Calculations on a Sb(As) center (next to 2 Hf and 4 Mo) in MoHfAs2 in #44 (1 in every 18 substituted) with DFT-PBEsol yield a substitutional energy of 1.00 eV.
With SevenNet-l3i5 (machine-learned potential), we obtain for O substituting for N (site 2 of 4) in BaCa3Zn2N4 in Amm2 (1 in 12) a substitutional energy of -3.37 eV.
With optB86b-vdW, we obtain for Te substituting for Se in HfSn2S5Se in P3m1 (1 in 4) (remark: doubtful: it includes the strain energy of another functional's geometry) a substitutional energy of 0.77 eV.
Calculations on Cd substituting for Zn in Mg4ZnO5 in Immm (1 in 5) with DFT-PBE (remark: doubtful: it includes the strain energy of another functional's geometry) yield a substitutional energy of 1.38 eV.
Calculations on a Sn(In) center (next to 1 As and 3 P) in AlIn2PAs2 in #156 (1 in every 8 substituted) with PET-OMat-S (machine-learned potential) yield a substitutional energy of 0.64 eV.
Calculations on a P(S) center (site 1 of 4) in Zn2CdS2Te in #156 (1 in every 12 substituted) with DFT-PBEsol yield a substitutional energy of 1.46 eV.
With DFT-PBEsol, we obtain for a C(N) center in YN in #194 (1 in every 24 substituted) a substitutional energy of 4.32 eV.
Calculations on an I(Te) center in Sn2S2SeTe in #156 (+1% biaxial strain in the (0001) plane (indexed on the ordered cell), 1 in 4) with PBE+D3(BJ) yield a substitutional energy of -0.88 eV.
With DFT-PBEsol, we obtain for Fe substituting for Ga in In2GaP2Sb in P3m1 (1 in 4) (remark: doubtful) a substitutional energy of 1.34 eV.
With DFT-PBE, we obtain for a Ca(Sr) center in Al4Sr in #139 (1 in every 5 substituted) a substitutional energy of 0.21 eV.
With PBE+D3(BJ), we obtain for a Zn(In) center (site 1 of 3) in GaInSb2 in #1 (1 in every 6 substituted) (remark: doubtful: it includes the strain energy of another functional's geometry) a substitutional energy of 0.31 eV.
With SevenNet-0 (machine-learned potential), we obtain for a Cd(Cu) center in CuSnO2 in #99 (1 in every 8 substituted) (remark: doubtful: it includes the strain energy of another functional's geometry) a substitutional energy of -1.01 eV.
Calculations on a P(C) center in Ti2C in #12 (1 in every 12 substituted) with revPBE (remark: doubtful: it includes the strain energy of another functional's geometry) yield a substitutional energy of 0.70 eV.
Calculations on Se substituting for P (next to 6 Al) in ScAl2P3 in P-6m2 (1 in 12) with SevenNet-l3i5 (machine-learned potential) yield a substitutional energy of -0.89 eV.
Calculations on Ga substituting for Sn in Cu2ZnSnS4 in I-42m (1 in 4) with PBEsol+D3 (remark: doubtful: it includes the strain energy of another functional's geometry) yield a substitutional energy of -0.75 eV.
Calculations on a Zn(Cu) center in cuprite (Cu2O) (1 in every 16 substituted) with RPBE (remark: doubtful: it includes the strain energy of another functional's geometry) yield a substitutional energy of 0.05 eV.
With DFT-PBE, we obtain for a Se(Te) center (site 2 of 5) in Li2SiMoTe6 in #8 (1 in every 18 substituted) a substitutional energy of -0.65 eV.
Calculations on Cu substituting for Fe (site 3 of 3) in Fe7Ru in P-6m2 (1 in 21) with MACE-MPA-0 (machine-learned potential) yield a substitutional energy of 0.05 eV.
Calculations on a Se(N) center (next to 4 Ga) in Ga4InN5 in #82 (1 in every 15 substituted) with SevenNet-l3i5+D3(BJ) (machine-learned potential) yield a substitutional energy of 1.42 eV.
Calculations on a Li(Cu) center in Al4ZnCu in #97 (1 in every 4 substituted) with PET-OMat-S (machine-learned potential) yield a substitutional energy of 0.36 eV.
Calculations on Ba substituting for Sr in rock-salt SrTe in Fm-3m (1 in 16) with DFT (LDA) (remark: doubtful: it includes the strain energy of another functional's geometry) yield a substitutional energy of 0.08 eV.
With DFT-PBEsol, we obtain for Pb substituting for Ga in ScInGa2O6 in P-3m1 (1 in 6) a substitutional energy of 3.86 eV.
With DFT-PBE, we obtain for Zn substituting for Au in W2AuAl5 in P4/mmm (1 in 4) a substitutional energy of -0.92 eV.
Calculations on Cl substituting for Se in Mg4P2Se in P4/mmm (1 in 4) with DFT-PBEsol (remark: doubtful: it includes the strain energy of another functional's geometry) yield a substitutional energy of -1.38 eV.